When a suspended 0.86 nm diameter [110]-oriented nanowire of AlNb3 [Pm-3n] (24 atoms per repeat, as Al6Nb18) is calculated with RPBE on rescaled r²SCAN geometries (remark: not checked against measurements), the energy ΔE above the bulk crystalline phase (T = 0 K) is 1.049 eV per atom and the surface excess energy based on nominal area at 0 K is 2.01 J/m^2.
When a free-standing 4.96 nm thick (010) film of TiSi2 [Cmcm] (36 atomic layers, both faces Si-terminated and cut 1.99 Å above the next Ti layer) is calculated with PBEsol on rescaled r²SCAN geometries (remark: not checked against measurements), the excess energy with respect to bulk at 0 K with diamond-cubic silicon as the reference for surplus atoms is 0.061 eV per atom and the nominal-area surface energy γ (0 K, excess atoms at the chemical potential of bulk Si in the diamond structure) is 1.72 J/m^2.